DFT results

## bare TiN(100), reaction [C4H3S]* + Mo(CO)6 → [C4H3S]Mo(CO)5* + CO at a full inhibitor layer of thiophene (bound by thiophene → C4H3S* + ½ H2; 3.9 per nm²), 1.78 nm² cell
optB88-vdW//r2SCAN+rVV10 results
remark: not checked against measurements; its electronic state is in doubt
activation barrier relative to the adsorbed state: 1.20 eV

## a-HfO₂ surface covered with fluorine at 6.7 atoms/nm², reaction HfCl4 → HfCl3* + Cl*, simulation cell cross-section 1.19 nm²
optB88-vdW//r2SCAN+rVV10 results
remark: r2SCAN+rVV10 missed its lab check on barriers; a lower path may exist; an unconfirmed saddle; includes a rearrangement of the surface; one patch of a glass that a learned potential made; the saddle may be that of another motion; the slab has a lower form
activation barrier relative to the adsorbed state: 0.47 eV

## clean W(110), reaction C4H9S* + NH3 → BuSH + NH2* at a full inhibitor layer of butanethiol (bound by BuSH → C4H9S* + ½ H2; 6.1 per nm²), simulation cell cross-section 1.48 nm²
r2SCAN+rVV10 results
remark: this method missed its lab check on layers' densities and losses; includes a rearrangement of the surface
activation barrier relative to the adsorbed state: 1.34 eV

## methylated amorphous SiO2 (a model of SiOCH), with 2.8 Si-CH3 and 1.4 OH per nm², carrying the product of O-H* + Ru(acac)2(CO)2 → O-Ru(acac)(CO)2* + Hacac, reaction Ru(acac)(CO)2* + H2 → RuH(CO)2* + Hacac, 1.45 nm² cell
r2SCAN+rVV10 results
remark: not checked against measurements; one patch of a glass that a learned potential made; the slab may have a lower form
activation barrier relative to the adsorbed state: 0.86 eV
ETS relative to the separated reactants: 0.31 eV
reaction energy with the products still adsorbed, referenced to the separated reactants: -0.79 eV
ΔEr for non-interacting reactants going to non-interacting products: 0.73 eV
E(separated products) − E(separated reactants), with the surface annealed: 0.61 eV
energy cost of desorbing the volatile by-product: 1.52 eV